DFT results

## Ni(tmeda)Cl2 adsorbed on Ni/Si-terminated NiSi(111) precovered with 2.6 Si per nm², 1.54 nm² cell, tmeda: tetramethylethylenediamine
rev-vdW-DF2 results
remark: an adsorbed state may be short-lived
closest Ni(ads)–Si(surf) contact: 2.24 Å
closest Cl(ads)–Si(surf) contact: 2.40 Å
closest Cl(ads)–Ni(surf) contact: 2.48 Å
longest intra-adsorbate Ni-N bond length: 2.24 Å
longest intra-adsorbate C-N bond length: 1.48 Å
intra-adsorbate C–C bond length: 1.52 Å